Simulation summary

orthorhombic Ni2Si(100), slab thickness = 5.0 Å
functional: DFT (r2SCAN)
remark: doubtful: it includes the strain energy of another functional's geometry
specific surface energy: 1.93 J m⁻²

rocksalt HfN(110), slab thickness = 6.4 Å
functional: DFT (PBE)
remark: doubtful: it includes the strain energy of another functional's geometry
specific surface energy: 2.82 J m⁻²